First-principles data

Crystal; Space group; System; Method; Calculated electronic band gap [eV]
CCl₃F₃Si; C2/m; +2.4% strain along [100], no Poisson relaxation; HSE06+D3; 7.87